crystal  case  functional  remark  result
OH-terminated m-HfO2(-111) (terminal OH: 2.3 nm⁻², bridging OH: 2.3 nm⁻²)  C atom (in C6H18N3Zr; bonded to 3 H and N; one of 6 alike) of reacted Zr(NMe2)4 (split into C6H18N3Zr (on Hf and O) and C2H7N (with H from the slab, with no bond to the surface)), adsorption density 0.76 nm⁻²  r2SCAN ΔSCF on r2SCAN+rVV10 geometries  its lab check passed, but had no case like this; other products may be lower  C 1s BE (vs. E_vac of the adsorbate-free surface, one-point calibration to experiment) 290.72 eV
(101) surface of α-cristobalite SiO2 with a single-silanol density of 4.9 nm⁻²  C atom (in C16H41N4Nb; bonded to 2 H, N and C; C-N 1.46 Å, C-C 1.53 Å; one of 5 alike) of reacted Nb(NtBu)(NEt2)3 (turned into C16H41N4Nb (with H2 from the slab, on O)), adsorption density 0.61 nm⁻²  HSE06 ΔSCF on r2SCAN+rVV10 geometries  its lab check passed, but had no case like this; other products may be lower  C 1s BE (vs. E_vac of the adsorbate-free surface, one-point calibration to experiment) 291.62 eV
clean Ru(0001)  C atom (in C5H5Co; bonded to H, 2 C and Co; one of 5 alike) of the adsorbed product of the step Co(C5H5)(CO)* → Co(C5H5)* + CO* (earlier: CoCp(CO)2 dissociates at its bond to CO), adsorption density 0.99 nm⁻²  RPBE ΔSCF on r2SCAN+rVV10 geometries  its lab check passed, but had no case like this; not fully relaxed in its magnetic state; may be in another magnetic state; the product may have lower forms  binding energy E_b of the carbon 1s level with respect to the Fermi energy after calibration to one experimental line 284.08 eV
clean NiSi(010) surface (indexed in Pnma with b as the shortest axis)  C atom (in C5H5Mg; bonded to H, 2 C and Mg; one of 5 alike) of reacted MgCp2 (split into C5H5Mg (on Ni) and C5H5 (on Ni and Si)), adsorption density 0.89 nm⁻²  PBEsol ΔSCF on r2SCAN+rVV10 geometries  its lab check passed, but had no case like this; the thin slab distorts; the surface is metastable, as it has a lower form; other products may be lower; a charge-transfer final state, so the main line may lie higher  binding energy E_b of the carbon 1s level with respect to the Fermi energy after calibration to one experimental line 284.51 eV
hydroxylated (-111) face of monoclinic-phase ZrO2 bearing 4.5 bridging OH groups per square nanometer  C atom (in C5H7O2; bonded to H and 2 C) of reacted acetylacetone (enol) (split into C5H7O2 (on Zr) and H (on O)), adsorption density 0.75 nm⁻²  PBEsol ΔSCF on r2SCAN+rVV10 geometries  its lab check passed, but had no case like this; other products may be lower  C 1s BE (vs. E_vac of the adsorbate-free surface, one-point calibration to experiment) 289.06 eV
clean Rh(111)  C atom (bonded to 3 H and Al) of intact adsorbed AlMe3, adsorption density 1.01 nm⁻²  PBEsol ΔSCF on r2SCAN+rVV10 geometries  its lab check passed, but had no case like this  binding energy E_b of the carbon 1s level with respect to the Fermi energy after calibration to one experimental line 283.28 eV
bare Si(100), with buckled dimers (p(2×2))  C atom (in CH3; bonded to 3 H, and to Si of the surface) of reacted BMe3 (split into C2H6B (on Si) and CH3 (on Si)), coverage 0.85 per nm²  PBEsol ΔSCF on r2SCAN+rVV10 geometries  its lab check passed, but had no case like this; other products may be lower  C 1s BE (vs. E_vac of the adsorbate-free surface, one-point calibration to experiment) 288.89 eV
bare Cu(111)  C atom (in C3H9Si; bonded to 3 H and Si; one of 3 alike) of the adsorbed product of the step SiMe3(NMe2) → SiMe3* + NMe2*, coverage 1.14 per nm²  r2SCAN ΔSCF on r2SCAN+rVV10 geometries  its lab check passed, but had no case like this; the product may have lower forms  binding energy E_b of the carbon 1s level with respect to the Fermi energy after calibration to one experimental line 283.67 eV
clean Ir(111)  C atom (in C2H5; bonded to 2 H and C, and to Ir of the surface) of reacted ZnEt2 (split into C2H5Zn (on Ir) and C2H5 (on Ir)), adsorption density 0.98 nm⁻²  PBEsol ΔSCF on r2SCAN+rVV10 geometries  its lab check passed, but had no case like this; other products may be lower  binding energy E_b of the carbon 1s level with respect to the Fermi energy after calibration to one experimental line 283.00 eV
bare (0001) face of beta-Si3N4  C atom (bonded to O, and to N and Si of the surface) of intact adsorbed CO, adsorption density 0.67 nm⁻²  HSE06 ΔSCF on r2SCAN+rVV10 geometries  its lab check passed, but had no case like this; the surface is metastable, as it has a lower form; less sure, as electrons probably drifted into a level that the hole pulls down  C 1s BE (vs. E_vac of the adsorbate-free surface, one-point calibration to experiment) 293.38 eV
pristine RuAl(110)  C atom (bonded to 2 H and C, and to Ru of the surface) of intact adsorbed C2H4, adsorption density 1.00 nm⁻²  RPBE ΔSCF on r2SCAN+rVV10 geometries  its lab check passed, but had no case like this  binding energy E_b of the carbon 1s level with respect to the Fermi energy after calibration to one experimental line 283.58 eV
bare Al(111)  C atom (bonded to 2 H, O and C) of intact adsorbed EtOH, coverage 0.91 per nm²  RPBE ΔSCF on r2SCAN+rVV10 geometries  its lab check passed, but had no case like this; the hole is probably overscreened in this small cell  binding energy E_b of the carbon 1s level with respect to the Fermi energy after calibration to one experimental line 287.25 eV
clean C54 TiSi2(001) surface  C atom (in CH3; bonded to 3 H, and to Si and Ti of the surface) of reacted GaMe3 (split into C2H6Ga (on Si and Ti) and CH3 (on Si and Ti)), adsorption density 0.64 nm⁻²  PBEsol ΔSCF on r2SCAN+rVV10 geometries  its lab check passed, but had no case like this; the thin slab distorts; the surface is metastable, as it has a lower form; other products may be lower  binding energy E_b of the carbon 1s level with respect to the Fermi energy after calibration to one experimental line 284.44 eV
hydroxylated w-ZnO(0001) with a bridging OH coverage of 5.6 nm⁻²  C atom (in C5H7O2; bonded to 3 H and C; one of 2 alike) of reacted acetylacetone (enol) (split into C5H7O2 (on Zn) and H (on O)), adsorption density 0.92 nm⁻²  r2SCAN ΔSCF on r2SCAN+rVV10 geometries  the slab has an unscreened polarization field; the slab's own field lowers the top's lines by roughly 0.2 eV against the substrate's; other products may be lower  C 1s BE (vs. E_vac of the adsorbate-free surface, one-point calibration to experiment) 288.97 eV
fully H-covered 4H-SiC(0001) (one adatom on each surface Si site)  C atom (in C6H18HfN3; bonded to 3 H and N; one of 6 alike) of the adsorbed product of the step Si-H* + Hf(NMe2)4 → Si-Hf(NMe2)3* + HNMe2, adsorption density 1.02 nm⁻²  HSE06 ΔSCF on r2SCAN+rVV10 geometries  its lab check passed, but had no case like this; the product may have lower forms  C 1s BE (vs. E_vac of the adsorbate-free surface, one-point calibration to experiment) 290.95 eV; E_B(C 1s) − E_B(substrate C 1s) 2.91 eV
clean W(110)  C atom (in C8H13Pt; bonded to 3 H and Pt) of reacted Pt(MeCp)Me3 (split into C8H13Pt (on W) and CH3 (on W)), adsorption density 0.88 nm⁻²  r2SCAN ΔSCF on r2SCAN+rVV10 geometries  its lab check passed, but had no case like this; other products may be lower  binding energy E_b of the carbon 1s level with respect to the Fermi energy after calibration to one experimental line 283.24 eV